First-principles data

RPBE predicts that a Pd3Au13(311) slab (space group C2/m) (slab: large) has a RPBE ΔE_ads(*H) of 0.00 eV, an energy of adsorption of OOH (GGA-RPBE) of 4.305 eV and a RPBE adsorption energy of H relative to that of OOH of -4.31 eV.

DFT (r2SCAN) predicts that a Pr2O2Te(001) slab (space group I4/mmm) (remark: about 1.8 eV less on a face of like energy; 4f levels left out) has an electron affinity Eea calculated with a semilocal XC functional of 4.12 eV and a semilocal IP of 6.17 eV.

DFT (r2SCAN) gives MnAlSiO5 (space group Pnnm) an incompressibility of 135 GPa.

hybrid DFT (HSE06) predicts that Rb3SbSe3 (space group P213) has a calculated band gap of 3.14 eV.